Task: estimate the HISS result for W2SeSTe2 (space group Pm) (remark: doubtful: it includes the strain energy of another functional's geometry).
Answer: energy of mixing from WSTe and WSeTe in the R3m structure -2.797 meV/atom